{"compound": "ThPtIn intermetallic", "space_group": "#189", "method": "r2SCAN", "shear modulus [GPa]": 49, "Young's modulus [GPa]": 129}
{"compound": "cesium mercury chloride Cs3HgCl5", "space_group": "#140", "method": "r²SCAN+rVV10", "shear modulus [GPa]": 8, "Young's modulus [GPa]": 20}